DFT-r2SCAN gives Sb(SO4)Cl in Cc an average volume per atom of 17.5 Å³ per atom.
r2SCAN+rVV10 predicts that MgSiS4 in C2/m has an average volume per atom of 24.1 Å³ per atom.
DFT-r2SCAN gives BaW2TeO9 in P2_1 a net spin moment of 0.00 μB/atom.
DFT-PBEsol gives BaIr2In9 in P6/mmm a square-wire resistivity ρ (w = 8 nm, T = 300 K) of 58.9 micro-ohm cm.